First-principles data

crystal & symmetry & system & method & remark & result \\
\hline
YBiO$_{2}$I$_{2}$ & - & two-dimensional (2D) nanosheet & rMS-RPBEl & doubtful & CBM depth below vacuum 4.15 eV \\
Ti5NbCN5 & P3m1 & neutral C-on-N antisite (site 5 of 5), 48-atom cell & r2SCAN meta-GGA & - & density of electronic states g(E) within roughly 0.4 eV on either side of the Fermi level 0.353 states/eV per atom \\
LaCuO$_{3}$ & Imma & Zn atom occupying a Cu lattice site, 1 of 8 replaced & r2SCAN meta-GGA & - & lattice constant a 5.427 Å; unit-cell edge length b 7.687 Å; unit cell dimension c 5.523 Å; mean dopant–neighbour distance over the 6 closest atoms 2.012 Å; volume change per atom 0.590 % \\
CsK$_{2}$At$_{3}$ & P$\bar{3}$m1 & (10$\bar{1}$0) facet, slab thickness = 13.5 Å & HSE06 hybrid DFT & - & VBM depth below vacuum 5.04 eV \\
Fe2Co2PtNi & P3m1 & neutral Pt-on-Ni antisite, 36-atom cell, from the pure elements & r2SCAN meta-GGA & - & energy of formation -0.05 eV \\
V$_{2}$CuGa & P2$_{1}$/m & - & HSE06 hybrid DFT & - & density of electronic states g(E) within roughly 0.2 eV on either side of the Fermi level 0.318 states/eV per atom \\
Cr2NbMoN4 & P3m1 & neutral Cr vacancy (site 2 of 2), 32-atom cell, from the pure elements & DFT (PBEsol) & - & energy of formation 0.99 eV \\
KB$_{2}$SbO$_{6}$ & R$\bar{3}$ & - & WC & - & calculated largest E$_{g}$ near the Fermi energy 3.689 eV; calculated gap between the highest occupied and lowest unoccupied levels 3.689 eV \\
Ti2In2N & R-3m & - & vdW-DF2 & - & density of electronic states g(E) within roughly 0.2 eV on either side of the Fermi level 0.597 states/eV per atom \\
Ti$_{2}$RuAu & P4/mmm & (110) facet, slab thickness = 8.6 Å & DFT (PBEsol) & - & specific surface energy 1.91 J/m^2 \\
Y5AsSb4 & I4/mmm & (100) surface, 8.6 Å film & HSE06 hybrid DFT & - & density of electronic states g(E) within roughly 0.2 eV on either side of the Fermi level 0.096 states/eV per atom \\
Y8SbB18 & R3m & middle pair & HSE06 hybrid DFT & - & density of electronic states g(E) within roughly 0.4 eV on either side of the Fermi level 0.216 states/eV per atom \\
LaAu$_{2}$In & P6$_{3}$/mmc & (11$\bar{2}$0) facet, slab thickness = 12.0 Å & HSE06 hybrid DFT & - & density of electronic states g(E) within roughly 0.2 eV on either side of the Fermi level 0.543 states/eV per atom \\
BaAlAs$_{2}$O$_{8}$ & P$\bar{3}$m1 & - & optB88-vdW & doubtful: it includes the strain energy of another functional's geometry & ΔE$_{f}$ -2.03 eV/atom \\
SmSF & P4/nmm & (100) facet, slab thickness = 7.7 Å & SevenNet-0 (machine-learned potential) & - & specific surface energy 0.82 J/m^2 \\
SiO2 & Pmma & N substituting for O (site 2 of 4), 1 in 24 & RS-DDH & - & calculated gap between the highest occupied and lowest unoccupied levels 6.314 eV; net spin magnetic moment per cell 1 μB; largest local magnetic moment (spin contribution) 0.623 μB \\